Crystal & System & Method & Remark & Reaction enthalpy at 298 K [eV] \\
\hline
formation of solid molybdenum from MoO$_2$I$_2$(g) and 3/2 HCHO(g) with evolution of 3/2 CO$_2$(g), 1/2 H$_2$O(g) and 2 HI(g) & - & ωB97M-V with measured sublimation enthalpies & this method missed its lab check & -1.82 \\
the reaction RuOF4(g) + 1/2 chd(g) → Ru(s) + 1/3 C6H6(g) + CF2O(g) + 2 HF(g) & chd: 1,3-cyclohexadiene & ωB97M-V with measured sublimation enthalpies & this method missed its lab check & -5.07 \\